Calculated properties

excess oxygen atom in a-Ta<sub>4</sub>N, in one cell, at the highest saddle of the easiest endless path, with nearby atoms Ta 2.02, Ta 2.05, Ta 2.08, Ta 2.09 Å away, without zero-point energy by r²SCAN (remark: not checked against measurements; a most stable site has a host atom moved to another place, and a lower one may have been missed; for H in metallic glasses such barriers are mostly above the measured ones; a learned potential made the glass) -> activation energy of diffusion 1.83 eV
amorphous Si2N2O, one He atom, at one cell's bottleneck, in a ring of 6 Si, 4 N and 2 O atoms, centred 1.88 Å from the nearest atom of the undisturbed glass, closest contact He to O 2.02 Å by r2SCAN+rVV10 (remark: a learned potential made the glass) -> length of the hop over the barrier 6.2 Å, largest net move of an atom of the glass in the hop over the barrier 0.1 Å, barrier of that single hop from its shallower side (at coarser settings) 0.75 eV, barrier of that single hop from its deeper side (at coarser settings) 1.16 eV
bare monoclinic ZrO2(-111), reaction Zr* + CF3COOH(g) → Zr(CF3COO)* + H* (on O) at a top Zr atom (originally bonded to 6 O), 1.33 nm² cell by rev-vdW-DF2//r2SCAN+rVV10 (remark: not checked against measurements) -> reaction energy of the ligand's uptake -2.54 eV
the gas-phase abstraction RuCl4 + SiH3 → RuCl3 + SiH3Cl by ωB97M-V//ωB97X-D3(BJ) (remark: this method missed its lab check on activation energies; a ground state's spin is unsure) -> activation enthalpy at 298 K (from separated reactants, doublet path) -0.3 kJ/mol
Rh(CH<sub>2</sub>CHCH<sub>2</sub>)<sub>3</sub>* → Rh(CH<sub>2</sub>CHCH<sub>2</sub>)<sub>2</sub>* + CH<sub>2</sub>CHCH<sub>2</sub>* on Rh(111) precovered with 5.1 H atoms/nm², surface cell area 1.57 nm² by harmonic transition-state theory on r2SCAN+rVV10//rev-vdW-DF2 (remark: the same calculation in rev-vdW-DF2 missed its lab check on clean surfaces' barriers; only an estimate, as no saddle converged; the slab's lower magnetic state isn't used; may be too fast, as any rise to the separated fragments isn't counted) -> log10 of the forward rate constant in s⁻¹ (200 °C) 9.2, log10 of the forward rate constant in s⁻¹ (300 °C) 9.9, log10 of the forward rate constant in s⁻¹ (400 °C) 10.4
m-HfO<sub>2</sub> (101) slab in vacuum (P21/c, 3 cation layers), before adsorption by r2SCAN+rVV10 (remark: not checked against measurements; the film left that phase as it relaxed, and what it became depends on the search) -> mean bond length of O bound to 2 cations (at the surface) 1.96 Å, mean Bader charge of O bound to 2 cations (at the surface) -1.24 e, mean bond length of O bound to 3 cations (at the surface) 2.13 Å, mean Bader charge of O bound to 3 cations (at the surface) -1.34 e
CH<sub>3</sub>O-covered Si/Ti-terminated C54-TiSi<sub>2</sub>(131) (a < b < c setting), surface cell area 1.11 nm² by r2SCAN+rVV10//rev-vdW-DF2 (remark: not checked against measurements; the surface itself rearranges; at best metastable in rev-vdW-DF2; may be far too high, as forms that rebuild the surface were set aside) -> mean formation energy per adsorbate (12.7 per nm², against CH4(g), H2O(g) and H2(g)) 0.73 eV, mean formation energy per adsorbate (13.6 per nm², against CH4(g), H2O(g) and H2(g)) 0.98 eV
TiI3 adsorbed on Si-terminated TiSi(210) (axes b < c < a) by detailed balance with unit sticking on RPBE//rev-vdW-DF2 (remark: the same calculation in rev-vdW-DF2 missed its lab check on binding energies) -> log10 of the desorption rate constant in s⁻¹ (200 °C) -3.3, log10 of the desorption rate constant in s⁻¹ (300 °C) 0.4, log10 of the desorption rate constant in s⁻¹ (400 °C) 3.0
layered hexagonal (held flat) GaN with Sc on 16.7% of the cation sites, stress-free, one quasi-random Ga40Sc8N48 cell by r²SCAN (remark: not checked against measurements) -> energy relative to the wurtzite phase 345.3 meV per formula unit
single In-for-Nb substitution 1.2 Å under the terminating Si plane of NbSi<sub>2</sub>(10-12), indium relaxes away from the ideal site by rev-vdW-DF2 -> height of In above the clean surface's top atoms -0.22 Å, displacement of In from the lattice site 1.05 Å, distance from In to the nearest Si 2.83 Å, distance from In to the nearest Nb 3.21 Å, Bader charge of In 0.34 e, largest displacement of a host atom 0.88 Å
isolated system of one neutral copper atom and one neutral rhodium atom, energetically most favorable electronic state identified by scalar-relativistic r2SCAN -> highest occupied orbital energy (0.3 Å apart) -4.86 eV, highest occupied orbital energy (0.35 Å apart) -5.16 eV, highest occupied orbital energy (0.4 Å apart) -5.19 eV, highest occupied orbital energy (0.45 Å apart) -4.91 eV, highest occupied orbital energy (0.5 Å apart) -4.28 eV, highest occupied orbital energy (0.6 Å apart) -4.66 eV
Ag substituting for Ta in amorphous Ru<sub>50</sub>Ta<sub>50</sub>, mean value over the sites sampled by RPBE on r2SCAN geometries (remark: the same calculation in r2SCAN missed its lab check; a learned potential made the glass; only 2 sites gave a value; sites were chosen for an easy hop of the host's atom) -> activation energy of the vacancy hop relative to Ta's own (barrier difference less binding) -0.28 eV
amorphous oxide of Ga and Zn in the atomic ratio 2:1, O atom (bonded to 2 Ga and 1 Zn; 3.91 Å from the defect) at interstitial H (charge +1; as a hydroxyl; nearest metals Ga at 2.4 Å, Ga at 2.5 Å, Zn at 2.8 Å, Zn at 2.9 Å and Zn at 3.3 Å) by r²SCAN (remark: such values missed their lab check; a learned potential made the glass; includes a lasting rearrangement of the glass) -> quadrupole coupling C_Q of ¹⁷O 5.80 MHz, field-gradient asymmetry η 0.08
amorphous Ga2O3, O atom (neighbours Ga at 1.84 Å (which has 4 O), Ga at 1.89 Å (4 O), Ga at 2.01 Å (6 O)), defect-free, quenched sample 3 by HSE06 ΔSCF on r2SCAN geometries (remark: not checked against measurements; a learned potential made the glass) -> core-level O 1s binding-energy shift (relative to its element's mean in the defect-free film) -0.57 eV
the gas-phase reaction GaMe2(OSiH3) → GaMe(OSiH3) + Me by PBE0-D3(BJ) -> Ga-C distance to the leaving ligand in the reactant 1.947 Å, total Wiberg-Mayer bond order to the leaving ligand 0.88, relaxed force constant of the bond that breaks 240 N/m, Bader charge on the leaving ligand in the reactant -0.39 e, electronic dissociation energy to unrelaxed fragments 354 kJ/mol
trivalent silicon center bonded to one Si and two O atoms near the interface in SiO<sub>2</sub>-covered Si<sub>0.75</sub>Ge<sub>0.25</sub>(110) strained to match Si, in the amorphous SiO<sub>2</sub>, 1.4 Å away from interface 1 by HSE (remark: one site in one model) -> net spin moment (charge state 0) 1 μB, length of the Si atom's shortest bond, to O (charge state 0) 1.623 Å, intrinsic atomic orbital (IAO) charge of the Si atom (charge state 0) 1.03 e, largest Hirshfeld spin of one atom, on Si (charge state 0) 0.56 μB
gas-phase reaction Mo(OH)6 → Mo(OH)5 + OH by a collision-limit estimate on ωB97M-V//PBE0-D3(BJ) (remark: not checked against measurements) -> log10 of an upper bound on the high-pressure rate constant in s⁻¹ (200 °C) -2.4, log10 of an upper bound on the high-pressure rate constant in s⁻¹ (300 °C) 1.3, log10 of an upper bound on the high-pressure rate constant in s⁻¹ (400 °C) 4.0
aqueous Si-N scission with HF as the etching species (Si(OH)<sub>3</sub>-NHCH<sub>3</sub> cluster for SiCN), 3 added explicit waters, c(etchant) = 1 mol/L, along the associative path by ωB97M-V/SMD//B3LYP-D4 (remark: this method missed its lab check) -> electronic energy of the reactant complex relative to the separated reactants -77.0 kJ/mol, electronic energy of the first transition state relative to the separated reactants (Si-F forms) -71.9 kJ/mol, electronic energy of the intermediate relative to the separated reactants (adduct) -128.5 kJ/mol, electronic energy of the second transition state relative to the separated reactants (Si-N breaks) -94.0 kJ/mol, electronic energy of the product complex relative to the separated reactants -129.5 kJ/mol
amorphous InGaZnO<sub>4</sub> with a low mass density of 4.75 g cm⁻³, O atom (bonded to 3 Ga and 1 Zn; 2.71 Å from the defect) at an O vacancy (charge +2; the missing O was bonded to 1 In, 1 Ga and 1 Zn; nearest metals Zn at 2.0 Å, In at 2.3 Å, Ga at 2.9 Å, Zn at 3.2 Å and Ga at 3.3 Å) by HSE06 on r2SCAN geometries (remark: such values missed their lab check; a learned potential made the glass) -> quadrupole coupling C_Q of ¹⁷O 1.91 MHz
gaseous P(SiH3)3⁺, doublet, cation of: tris(silyl)phosphine by ωB97X-D3(BJ) -> P-Si distance (center to ligand) 2.267 Å, Si-P-Si angle 119 degrees
Ru at a Σ = 5 (001) twist boundary in bcc Mo, 0.99 nm² per solute atom by r²SCAN (remark: not checked against measurements) -> free-surface segregation energy from a substitutional site in bulk Mo (negative if bound) (solute at its most stable site on either fracture surface) -1.03 eV
ceria (cerium dioxide) (space group Fm-3m, cubic), F substitutional on O by DD-RSH-CAM (remark: this method missed its lab check on levels) -> zero phonon line (hole capture at charge 0) 3.42 eV, relaxation energy (hole capture at charge 0) 1.03 eV, mean phonon energy (hole capture at charge 0) 65 meV, lower bound on the Huang Rhys factor (hole capture at charge 0) 16.0, classical barrier to nonradiative capture (hole capture at charge 0) 1.39 eV, emission peak if radiative (hole capture at charge 0) 2.39 eV
Zn dopant on the Al sublattice at the (21-30)-plane 180° domain wall in wurtzite AlN, IDB*-type boundary kinked every 2½ cells, advancing by displacement of its kinks, defect in the -1 charge state, 82 Å² of wall per defect by r2SCAN on r2SCAN+rVV10 geometries (remark: not checked against measurements; uncorrected for its images' field, which can attract the wall) -> barrier for the wall to step through the defect (easier direction) 0.937 eV, barrier for the wall to step through the defect (harder direction) 0.943 eV, highest overall climb for the wall to pass the defect (easier direction) 1.173 eV, highest overall climb for the wall to pass the defect (harder direction) 1.198 eV
gas-phase abstraction reaction of AlH(CH<sub>3</sub>)<sub>2</sub> with OH to give Al(CH<sub>3</sub>)<sub>2</sub> and H<sub>2</sub>O by PBE0-D3(BJ)//ωB97X-D3(BJ) (remark: the same calculation in ωB97M-V missed its lab check on activation energies; the saddle lies below the separated products) -> activation enthalpy at 298 K (from separated reactants, doublet path) -166.4 kJ/mol
gaseous Ge(SiMe3)Cl3, name: trichloro(trimethylsilyl)germane by ωB97M-V//ωB97X-D3(BJ) (remark: not checked against measurements) -> adiabatic ionization energy 9.11 eV, adiabatic electron affinity 1.20 eV, anion vertical detachment energy 3.07 eV
gas-phase dissociation acac → CH3CCHC(O)CH3 + O, parent molecule: the neutral radical of the acetylacetonato ligand by B2GP-PLYP-D3(BJ)//ωB97X-D3(BJ) (remark: not checked against measurements) -> bond dissociation energy at 0 K 5.32 eV
solid Ti(C5Me5)(C7H15N2)(Me)2 (C7H15N2 has SMILES CCN=C[N-]C(C)(C)C), hypothetical P21/c molecular crystal with the packing of its Zr counterpart, primitive cell with Z = 4, disorder represented by an ordered model by r2SCAN-D4//rev-vdW-DF2 (remark: the same calculation in rev-vdW-DF2 missed its lab check on differences between like compounds) -> static sublimation energy (no vibrations) 111.1 kJ/mol, sublimation enthalpy at 298 K (estimated as the static energy minus 2RT) 106.2 kJ/mol, D4 dispersion part of the static sublimation energy 77.3 kJ/mol
wurtzite aluminum nitride, As substitutional on N by r²SCAN -> Bader charge of the As atom (defect charge +6) 1.31 e, Bader charge of the As atom (defect charge +2) -1.30 e, Bader charge of the As atom (defect charge +1) -1.79 e, Bader charge of the As atom (defect charge 0) -2.32 e
a regular Si-O bond near the interface of HfO2/SiO2 on Si0.75Ge0.25(001) strained to Si, 0.5 Å into the amorphous SiO2 from interface 1, the upper (001) face of Si0.75Ge0.25 against SiO2, total charge 0, reaction: Si-O + NH3 → Si-NH2 + H-O by RPBE (remark: one path at one site in one model; the products have a lower arrangement; not checked against measurements) -> reverse barrier 0.23 eV, reaction energy (final less initial state) 3.12 eV
(0001)-oriented 4H-SiC whose topmost Si atoms each carry one chemisorbed H, reaction Si-H* + MoO2Cl2 → Si-(MoO2Cl2·H)*, 0.98 nm² supercell by rev-vdW-DF2//r2SCAN+rVV10 (remark: r2SCAN+rVV10 missed its lab check on barriers; on the hexagonally stacked one of this polytype's two terraces) -> activation barrier (from the adsorbed state) 1.12 eV, transition-state energy (relative to the separated reactants) 0.85 eV
N_O in amorphous In-Ga oxide (In:Ga = 1:5), at an O site with original bond lengths of 1.82 and 1.85 Å (Ga–O) and 2.13 Å (In–O) by HSE06 (relaxed in HSE06) (remark: a learned potential made the glass; not checked against measurements, and a related check on crystals missed; the RPA puts such levels lower in energy; one site in one model) -> transition level below conduction band (+1/-1) 1.34 eV
O vacancy in the vicinity of the a-Al<sub>2</sub>O<sub>3</sub>/a-HfO<sub>2</sub> interface, 5.0 Å into the amorphous Al2O3 from interface 1, total charge +1, reaction: H in the O vacancy → the vacancy + H on a nearby anion by HSE (remark: one path at one site in one model; the products have a lower arrangement; not checked against measurements) -> reverse barrier 0.11 eV, reaction energy (final less initial state) 2.72 eV